Computed values

According to r²SCAN+U, Fe2O3 [Cmc21] has a stabilization energy of the most stable spin configuration found, collinear or not, relative to the trial's own configuration of 0.0 meV per magnetic atom, a stabilisation energy of non-collinear magnetic order at fixed crystal structure of 0.0 meV per magnetic atom, an energy lowering from the most stable collinear to a non-collinear spin structure of 0.0 meV per magnetic atom, an E(lowest coplanar or collinear) − E(noncoplanar) of 0.0 meV per magnetic atom, an energy of the FM state above the lowest magnetic order (collinear or noncollinear) of 334 meV per magnetic atom and a net magnetization after relaxing the spin orientations of 0.00 T.
According to r2SCAN meta-GGA, rhombohedral double perovskite Sr2CrOsO6 has a stabilization energy of the most stable spin configuration found, collinear or not, relative to the trial's own configuration of 0.0 meV per magnetic atom, a stabilisation energy of non-collinear magnetic order at fixed crystal structure of 0.0 meV per magnetic atom, an energy lowering from the most stable collinear to a non-collinear spin structure of 0.0 meV per magnetic atom, an E(lowest coplanar or collinear) − E(noncoplanar) of 0.0 meV per magnetic atom, an energy of the FM state above the lowest magnetic order (collinear or noncollinear) of 270 meV per magnetic atom and a net magnetization after relaxing the spin orientations of 0.00 T.